| compound | space group | theory | static k value |
|---|---|---|---|
| BaO₂₄P₆Sn₄ | #148 | r2SCAN | 7.1 |